Calculated properties

[PBEsol] YScMn2CSi2 [Cm], (010) surface, 3.7 Å film (remark: doubtful: this method may have relaxed the cell to another structure than the given one): largest spin moment on one atom = 1.617 μB
[HSE06] NiIrSr2O6 [I4/m], (100) face, t_film = 8.2 Å: largest spin moment on one atom = 1.711 μB
[HSEsol] NbVO5 [Pnma], Ge substituting for O (site 3 of 4), 1 in 20 (remark: doubtful: differences from other cells or methods may come from unequal k-meshes, smearings or other settings): largest spin moment on one atom = 1.503 μB
[WC] CuC4N2H4Cl2, sheet: largest spin moment on one atom = 0.527 μB
[PBEsol+SOC] TlMoOCl4 [C2], sheet, 1-layer: largest spin moment on one atom = 0.774 μB, largest orbital moment on one atom, in size = 0.034 μB
[M08-SO] ordered HgS0.25Se0.75 [Pmn21], P_{Se} (site 2 of 2), substituted fraction x = 1/12: largest spin moment on one atom = 0.070 μB
[HSE06] TmVO4 (thulium vanadate) [I41/a]: largest spin moment on one atom = 1.960 μB
[LDA] CoMg14Ge13O42 [R3]: largest spin moment on one atom = 3.107 μB
[HSE06] AuMnO3 [P21/m], (100) face, t_film = 4.4 Å (remark: not the ground state): largest spin moment on one atom = 3.466 μB
[HISS] Ag2RhF8 [C2/m], (100) face, t_film = 4.8 Å (remark: doubtful: the cells may be in different spin or electronic states, so their differences needn't come from the stated change): largest spin moment on one atom = 1.267 μB
[HSE06] AgErTe2 [P-421m], (100) face, t_film = 3.5 Å: largest spin moment on one atom = 2.888 μB
[PBEsol+U] TaFeMg2O6 [R3] (remark: not the ground state): largest spin moment on one atom = 4.253 μB